DFT results

According to scalar-relativistic PBE0, the isolated neutral Al–Tl diatomic system (lowest-energy state found, with respect to the isolated atoms) (remark: not checked against measurements; lacks spin-orbit coupling, which matters here) has an interaction potential at an internuclear distance of 1 Å of 132.8 eV, an interaction potential at an internuclear distance of 1.1 Å of 85.13 eV, an interaction potential at an internuclear distance of 1.2 Å of 55.54 eV, an interaction potential at an internuclear distance of 1.3 Å of 36.76 eV, an interaction potential at an internuclear distance of 1.4 Å of 24.51 eV and an interaction potential at an internuclear distance of 1.5 Å of 16.33 eV.
According to rev-vdW-DF2, Pd in place of one Mo atom 4.4 Å below the Mo(110) surface has a Pd height above the topmost atoms of the clean surface of -4.39 Å, a displacement Δr of Pd from its nominal lattice site of 0.02 Å, a Pd–Mo nearest-neighbour distance of 2.76 Å, a Bader charge on Pd of -0.81 e and a Δr_max (host atoms) of 0.05 Å.
According to PBE0-D3(BJ) on r2SCAN+rVV10 geometries, the reaction Si-O + H2O → Si-OH + H-O of one molecule with one Si-O bond in organosilicate glass (SiCOH) with one methyl group to three Si (modelled as Si30C10O55H30) (at one 1.62 Å bond picked for a low transition state, with the attacked Si bonded to 4 O, and the leaving O to 2 Si at an angle of 122° to the bond) (remark: the glass is a bond-switching model) has a calculated Γ-point band gap of the cell before the molecule is introduced of 8.08 eV, a calculated Γ–Γ gap of the periodic cell at the reactant-complex geometry of 7.96 eV, a calculated band gap Eg at Γ for the transition structure of 8.01 eV and a calculated Eg (supercell, Γ, product state) of 8.06 eV.
According to r2SCAN ΔSCF on HSE06+D3(BJ) geometries, an O atom (bonded to 3 Hf at 2.06 to 2.14 Å; 6.4 Å into the amorphous HfO2 from the interface) in a stack of amorphous HfO2 on monolayer WSe2 (remark: atoms' shifts narrowly missed their lab check; one small model of the interface) has an O 1s BE shift (reference: mean peak position inside the amorphous HfO2 film) of 0.33 eV.
According to r2SCAN+rVV10, AlN(10-10), with one NH2 on each top Al and one H on each top N, after adsorbing 2.2 HF per nm² (0.93 nm² slab cell) (remark: from a provisional projection) has a ⟨ICOHP⟩ of F–Al bonds, added F bound to 1 Al of -7.37 eV and an avg. F-Al bond order from ICOBI, added F on 1 Al of 0.57.
At the HSE06 on r2SCAN geometries level, an O atom (bonded to 1 In and 2 Ga; 2.98 Å from the defect) at an O vacancy (charge 0; the missing O was bonded to 1 Ga and 2 Zn; nearest metals Zn at 1.5 Å, Ga at 1.6 Å, Zn at 1.8 Å, Zn at 3.4 Å and In at 3.6 Å) in a-In–Ga–Zn–O with cation ratio In:Ga:Zn = 1:1:4 (remark: such values missed their lab check; a learned potential made the glass) shows a ¹⁷O NMR quadrupolar coupling parameter C_Q of 5.33 MHz.
According to ωB97X-D3(BJ), gaseous SiF(NHMe)⁺ (doublet, cation of: fluoro(methylamido)silicon) has a Hirshfeld partial charge on silicon of 0.85 e, a Hirshfeld partial charge on fluorine of -0.10 e, a Hirshfeld charge on the methylamido ligand of 0.24 e, a Hirshfeld spin on Si of 0.80, a Hirshfeld spin on F of 0.08 and a Hirshfeld spin population on the methylamido ligand of 0.11.
According to DFT (r2SCAN), C on B's site in BN (space group F-43m) (charge -1) (remark: such values missed their lab check, which had only other elements) has an initial-state B 1s core-level shift ΔEB with respect to the perfect crystal for the atom at 1.6 Å from the defect centre of -1.08 eV, a mean initial-state B 1s binding energy shift of 2 atoms at 2.2 Å from the defect centre, relative to the pristine crystal of -0.40 eV, an initial-state ΔEB(B 1s) w.r.t. perfect crystal (avg. of 2 atoms at r = 2.6 Å from defect center, lower-valued of 2 site types at this r) of -0.49 eV, an initial-state B 1s core-level binding energy shift relative to the pristine crystal, averaged over 2 atoms at 2.6 Å from the defect center (higher value of 2 inequivalent site types at that distance) of -0.29 eV, an initial-state B 1s core-level shift ΔEB with respect to the perfect crystal for the atom at 2.7 Å from the defect centre of -0.24 eV and a mean initial-state B 1s binding energy shift of 3 atoms at 3.1 Å from the defect centre, relative to the pristine crystal of -1.07 eV.
At the r2SCAN+rVV10 level, an O atom (bonded to C, and to Ru of the surface; one of 3 alike) of intact adsorbed tricarbonyl(2,3-dimethylbutadiene)ruthenium on clean RuAl(110) surface (adsorbate coverage of 1.00 per nm²) (remark: at best metastable, as a reacted form is lower) shows a bond length d(O-C) of 1.24 Å, a d(O–Ru_surf) of 2.22 Å and a height h above the top non-H atom of the adsorbate-free slab of 2.2 Å.
According to LAK on r2SCAN geometries, an O atom (neighbours Zn at 1.92 Å (which has 4 O), Zn at 1.92 Å (4 O), In at 2.13 Å (6 O); 2.59 Å from the defect) with the most spin in its sphere at interstitial H (charge 0; as H on metal; nearest metals Zn at 1.7 Å, Zn at 1.8 Å, Zn at 3.0 Å, In at 3.6 Å and In at 3.7 Å) in amorphous In-Ga-Zn oxide (In:Ga:Zn = 3:1:2) (remark: a learned potential made the glass; the structure isn't a minimum in HSE06; this form is never the stable one in HSE06) has a spin-up minus spin-down s-electron count in the atomic PAW sphere of 0.005 electrons and a p-orbital spin population in the atom's PAW sphere of 0.176 electrons.
According to DFT (r2SCAN), an O atom (neighbours Ga at 1.90 Å (which has 5 O), In at 2.09 Å (6 O), In at 2.10 Å (5 O); 2.55 Å from the defect) at an O vacancy (charge +2; the missing O was bonded to 2 In and 1 Zn; nearest metals Zn at 2.1 Å, In at 2.2 Å, In at 2.4 Å, Ga at 3.1 Å and Ga at 3.4 Å) in am-InGaZnO4 (remark: such values missed their lab check; a learned potential made the glass) has a ¹⁷O NMR quadrupolar coupling parameter C_Q of 4.28 MHz and a quadrupole asymmetry parameter η of 0.83.
According to PBE0-D3(BJ)/SMD//B3LYP-D4, the aqueous cleavage of the B-N bond of B(OH)2-NHB(NH2)2 (a cluster model of boron nitride) by HF (3 additional explicit H₂O, etchant at 1 mol L⁻¹, alternative pathway (associative) rather than the lowest found) (remark: this method missed its lab check) has a Δ‡G at 25 °C (greatest increase from the reactants or any preceding local minimum) of 52.7 kJ mol⁻¹.
According to optB88-vdW//PBE0-D3(BJ), the gas-phase reaction AlH(CH3)F → AlH(CH3) + F (remark: not checked against measurements) has a ΔrH(298 K) of 669.4 kJ mol⁻¹.
At the r2SCAN-D4//PBE0-D3(BJ) level, the gas-phase reaction HfCp2Me2 → HfCpMe2 + Cp (remark: not checked against measurements) shows a bond dissociation enthalpy, ΔH_298 of 413.4 kJ mol⁻¹.
According to r2SCAN+rVV10, monoclinic (P21/c) ZrO2 with Si on 6.25% of the cation sites (clamped to the polar phase's (001) plane at -3% biaxial strain, in its own lowest orientation, one quasi-random Zr30Si2O64 cell) has a theoretical density of 5.837 g cm⁻³ and an effective polar phonon wavenumber of 364 cm⁻¹.
At the PBEsol at r2SCAN's lattice level, the Al_Ga–N_i complex in alpha-GaN (charge state -1, C1 symmetry) shows a N-N bond distance at the defect site of 1.475 Å and a mean separation of the defect's aluminum atom from 4 neighbouring nitrogen atoms of 1.910 Å.
According to RPBE//rev-vdW-DF2, CH3CH(CH3)NCH* dissociation to CH3C(CH3)NCH* + H* on the NiSi(111) surface exposing both Ni and Si (remark: not checked against measurements) has a reaction energy E_rxn, non-interacting separate adsorbates of -0.15 eV.
At the r2SCAN with a full core hole level, a random O atom in amorphous indium gallium oxide with an atomic In:Ga ratio of 3:1 (defect-free) (remark: such values missed their lab check; a learned potential made the glass) shows an O K-edge XAS onset energy averaged over 32 sites (at a cross section of 0.25 Mb, broadened by 1 eV, aligned to the experimental ZnO peak) of 531.88 eV, a min E_onset of the O K edge (32 sites, σ_abs = 0.25 Mb, broadening 1 eV, aligned to exp. ZnO peak) of 531.11 eV, a max E_onset of the O K edge (32 sites, σ_abs = 0.25 Mb, broadening 1 eV, aligned to exp. ZnO peak) of 532.64 eV, a standard deviation (1σ) of the O K-edge absorption onset over 32 sites of 0.39 eV, an O K-edge XANES onset at 0.25 Mb (mean of the 8 sites with 2 In and 1 Ga nearest neighbours, broadened by 1 eV, energy scale aligned to the measured ZnO peak) of 531.78 eV and an arithmetic mean of the oxygen K-edge onsets of the 6 sites whose bonding environment is 3 In (defined at 0.25 Mb, 1 eV spectral broadening, energy axis calibrated with the measured ZnO peak) of 531.44 eV.
At the ωB97M-V/C-PCM//B3LYP-D4 level, Si–N bond cleavage in the silicon nitride cluster model Si(OH)3-NH2 by HF with HCl in aqueous solution (3 extra explicit H2O, [preassociated etchant] = 1 M, associative mechanism) (remark: this method missed its lab check; ωB97M-V's Si-N barriers are far below those from measured etch rates) shows an activation free energy at 25 °C (largest rise from the reactants or any earlier minimum, on or off the pathway) of 19.8 kJ mol⁻¹ and a common logarithm of the transition-state theory (TST) rate per bond per second with 1 molar pre-associated etchant at 25 °C of 9.3.
According to optB88-vdW//r2SCAN+rVV10, the reaction O-[C3H9Si]* + Ir(acac)3 → O-Ir(acac)2* + [C3H9Si]acac (Ir(acac)3 = tris(acetylacetonato)iridium) at a full inhibitor layer of (dimethylamino)trimethylsilane (bound by SiMe3(NMe2) + H* → SiC3H9* + C2H7N; 0.7 per nm²) on SiOCH, modeled as methylated amorphous SiO2 with 2.8 Si-CH3 and 1.4 OH per nm² (in-plane cell area 1.45 nm²) (remark: not checked against measurements; crowded by its periodic images; from a constrained structure, not a true saddle; one patch of a glass that a learned potential made; the slab may have a lower form) has a barrier height measured from the adsorbed state of 4.24 eV.
At the DFT (r2SCAN) level, a free-standing 0.76 nm diameter [100] nanowire of W (space group Im-3m) (9 atoms per repeat) (remark: not checked against measurements) shows an energy per atom relative to the bulk crystal at 0 K of 1.962 eV per atom and an excess energy per unit nominal surface area at 0 K of 3.74 J m-2.
At the HSE06-D3(BJ)//r2SCAN+rVV10 level, the reaction O-H* + MoCl5 → O-MoCl4* + HCl at a full inhibitor layer of pyrrole (bound by pyrrole + OH* → C4H4N* + H2O; 2.7 per nm²), less one molecule per cell, on amorphous Al2O3 with 7.2 OH per nm² (1.11 nm² cell) (remark: not checked against measurements; an unconfirmed saddle; one patch of a glass that a learned potential made; the slab has a lower form) shows a ΔETS (vs. separated reactants) of -1.04 eV and a shift of the transition-state energy by the inhibitor, inhibited less uninhibited surface, each at its best site of 0.40 eV.
At the optB88-vdW//rev-vdW-DF2 level, N(CH3)3(ads) on Ir(111) (remark: the same calculation in rev-vdW-DF2 missed its lab check) shows an adsorption energy E_ads (negative = bound) of -1.47 eV and a formation energy relative to CH4(g), NH3(g) and H2(g) of 1.14 eV.
According to PBE0-D3(BJ)/SMD//B3LYP-D4, the aqueous cleavage of the Si-N bond of Si(OH)3-NH2 (a cluster model of silicon nitride) by F⁻ (2 further explicit waters, etchant at 1 mol/L, associative path) (remark: this method missed its lab check; in ωB97M-V/SMD it lies below a neighboring minimum, so is no barrier from that side) has a TS3 free energy referenced to the free reactants (H transfer, 25 °C) of 16.6 kJ mol⁻¹.
According to scalar-relativistic r2SCAN, the isolated neutral C–Kr diatomic system (lowest-energy state found, with respect to the isolated atoms) (remark: not checked against measurements) has an interaction potential at an internuclear distance of 0.9 Å of 71.75 eV, an interaction potential at an internuclear distance of 1 Å of 44.61 eV, an interaction potential at an internuclear distance of 1.1 Å of 27.65 eV, an interaction potential at an internuclear distance of 1.2 Å of 17.17 eV, an interaction potential at an internuclear distance of 1.3 Å of 10.71 eV and an interaction potential at an internuclear distance of 1.4 Å of 6.712 eV.
At the LAK on r2SCAN geometries level, an O atom (bonded to 1 In, 1 Ga and 1 Zn; 2.21 Å from the defect) at an O vacancy (charge 0; the missing O was bonded to 2 In and 2 Ga; nearest metals Ga at 1.5 Å, Ga at 1.9 Å, In at 2.4 Å, In at 2.5 Å and Zn at 3.5 Å) in a-In–Ga–Zn–O with cation ratio In:Ga:Zn = 4:2:3 (remark: such values missed their lab check; a learned potential made the glass; it may ionize in a larger cell) shows a ¹⁷O NMR quadrupolar coupling parameter C_Q of 5.37 MHz.
According to harmonic transition-state theory on r2SCAN+rVV10//rev-vdW-DF2, breakdown of CHCHCHCHCH already adsorbed on copper (111) into CHCHCH* and C2H2* (remark: the same calculation in rev-vdW-DF2 missed its lab check on barriers) has a log10 of the forward rate constant in s⁻¹ at 200 °C of -0.9, a log10 of the forward rate constant in s⁻¹ at 300 °C of 1.6, a log10 of the forward rate constant in s⁻¹ at 400 °C of 3.3 and a log10 of the reverse rate constant in s⁻¹ at 300 °C, per site at unit coverages of 6.5.
At the RPBE//rev-vdW-DF2 level, the reaction Ru(chd)(CO)3* → Ru(CO)3* + chd* on Ru(0001) precovered with 7.5 O per nm² (1.59 nm² cell, chd: 1,3-cyclohexadiene) (remark: only an estimate, as no saddle converged) shows an intrinsic activation energy of the surface step, from the adsorbed reactant of 1.57 eV and a transition-state energy referenced to the vapour-phase reactant of 1.52 eV.
According to RPBE//PBE0-D3(BJ), the gas-phase reaction cyclo[C(CH(CH3)2)CH2CH2C(CH3)CHCH] → cyclo[C(C(CH3)2)CH2CHC(CH3)CHCH] + H2 (remark: not checked against measurements) has a ΔrH(298 K) of 73.1 kJ mol⁻¹.
According to PBE0-D3(BJ)//ωB97X-D3(BJ), gaseous Hf(NH2) (name: amidohafnium) (remark: not checked against measurements) has a vertical ionization energy of 6.36 eV and an adiabatic IE of 6.25 eV.
According to r2SCAN on r2SCAN+rVV10 geometries, the reaction Si-O + H2O → Si-OH + H-O of one molecule with one Si-O bond in amorphous Si30B8O72 (borosilicate glass, 4 B : 15 Si) (for one representative 1.63 Å Si–O bond, attacked Si coordinated by 4 O, leaving O by 2 Si, Si–O–Si angle 140°) (remark: not checked against measurements; the glass is a bond-switching model) has a pre-reactive complex energy relative to the separated reactants (free molecule and empty glass) of -0.33 eV.
According to r2SCAN+rVV10 on r2SCAN geometries, the recoil ejection of F from the surface of Si(111) with an on-top H monolayer (one per top Si) in which F replaces H at an areal density of 7.8 nm⁻² (F recoil perpendicular to and away from the surface, outermost site, 1 F–Si surface bond, cell area 1.15 nm², 0 K) (remark: the same calculation in r2SCAN missed its lab check on differences between elements' cohesive energies) has a single-point removal energy of neutral F with no geometry optimization of 5.77 eV.